Calculated properties

formula; space group; theory; result
MoCo4Ni15; No. 123; r²SCAN; "nearest neighbours (Co–Ni) 2.45 Å; nearest neighbours (Ni–Ni) 2.46 Å; nearest neighbours (Mo–Ni) 2.49 Å"
GdAg2In; No. 225; r²SCAN; "nearest neighbours (Ag–In) 3.03 Å; nearest neighbours (Gd–Ag) 3.03 Å"
Ca8PtSn2; C2/m; r²SCAN; "nearest neighbours (Ca–Pt) 2.94 Å; nearest neighbours (Ca–Sn) 3.21 Å"
Li3CeBi2Se6; C2/m; r²SCAN; "nearest neighbours (Li–Se) 2.73 Å; nearest neighbours (Bi–Se) 2.93 Å; nearest neighbours (Ce–Se) 2.98 Å"
TlAgCo2Cl6; No. 15; r2SCAN+U+rVV10; "nearest neighbours (Co–Cl) 2.24 Å; nearest neighbours (Ag–Cl) 2.67 Å; nearest neighbours (Tl–Cl) 3.10 Å"
C7H16B9N; No. 9; r2SCAN+rVV10; "nearest neighbours (H–N) 1.02 Å; nearest neighbours (C–H) 1.08 Å; nearest neighbours (H–B) 1.18 Å; nearest neighbours (C–N) 1.35 Å; nearest neighbours (C–C) 1.37 Å"
C6H14Bi2I8N2O4S2; P21; r2SCAN+rVV10; "nearest neighbours (H–O) 1.01 Å; nearest neighbours (N–H) 1.03 Å; nearest neighbours (H–C) 1.09 Å; nearest neighbours (C–O) 1.22 Å; nearest neighbours (C–S) 1.82 Å; nearest neighbours (H–I) 2.53 Å"
La2Ni4BiSb3; P-4m2; r²SCAN; "nearest neighbours (Ni–Sb) 2.51 Å; nearest neighbours (Ni–Bi) 2.60 Å; nearest neighbours (La–Ni) 3.26 Å"